HfAuCuIn (#216), on the lattice of HfPdCuIn | DFT (r2SCAN) | bulk modulus B 179 GPa
CO₂ (#60), at 3 GPa | DFT (LDA) (remark: doubtful: the pseudopotential, basis or grid may have caused an error) | calculated band gap 7.11 eV